MnNaSi<sub>2</sub>O<sub>6</sub> (C2/c) by optB88-vdW+U => maximum local spin moment 3.817 Bohr magnetons
rhombohedral Bi<sub>2</sub>Se<sub>3</sub> (R-3m), Ni<sub>Bi</sub>, 1 of 14 replaced by rVV10 => maximum local spin moment 0.686 Bohr magnetons